Simulation summary

* amorphous SiO2 with 4.1 OH per nm², bis(acetylacetonato)dicarbonylruthenium adsorbed on a full inhibitor layer of acetic acid (bound by AcOH + OH* → C2H3O2* + H2O; 3.4 per nm²), 1.45 nm² cell: r²SCAN+rVV10 (remark: crowded by its periodic images; one patch of a glass that a learned potential made; the slab has a lower form) shortest distance from the molecule's O to an inhibitor's H 2.16 Å, height of the precursor's Ru relative to the undisturbed layer's topmost non-H atom 0.8 Å, Q_Bader(adsorbate) 0.03 e